1. cubic Y2O3 (space group Ia-3), Hf on Y's site next to N on O's site, charge +1, C1 symmetry: RPBE at r²SCAN's lattice d(N–Hf) at the defect 2.128 angstrom